{"compound": "SiMe3(NMe2) adsorbed on hydroxylated α-Al2O3(1-102), with 4.1 terminal OH and 4.1 bridging OH per nm²", "system": "coverage 0.82 × 10¹⁴ cm⁻², molecular state", "method": "r2SCAN+rVV10", "shortest H-bond distance r(H···N), surface O-H donor [Å]": 1.80, "largest adsorption-induced change in Si-N bond length [Å]": 0.020}
{"compound": "HBr on AlN(101̄0) with every top Al capped by one OH and every top N capped by one H", "system": "coverage 1.08 × 10¹⁴ cm⁻², molecular state", "method": "r2SCAN+rVV10", "remark": "the surface is metastable, as it has a lower form; at best metastable, as a reacted form is lower in r2SCAN+rVV10", "shortest H-bond distance r(H···Br), surface O-H donor [Å]": 2.74, "largest adsorption-induced change in Br-H bond length [Å]": 0.007}